Calculated properties

Q: What does DFT (r2SCAN) give for BaAu2GeTe4 (I222)?
A: The cell parameter a is 7.245 angstrom, the b-axis lattice constant is 8.491 angstrom and the cell length c is 8.888 angstrom.

Task: estimate the DFT-PBEsol result for a (100) slab of VCaO$_3$ (~8 Å thick, outermost O replaced by Se).
Answer: average nearest-neighbour interatomic distance 1.995 angstrom, geometric thickness (center to center of the outermost atoms) 8.992 angstrom and substituent–host nearest-neighbor distance in the film 2.311 angstrom

Task: estimate the DFT (r2SCAN) result for AlCu$_2$S$_3$ (No. 9).
Answer: D(E) averaged from about 0.4 eV below to about 0.4 eV above E$_F$ 0.509 states/eV per atom

Task: estimate the TM result for BiSbV$_2$O$_8$ (No. 82).
Answer: effective mass of electrons 1.01 m_e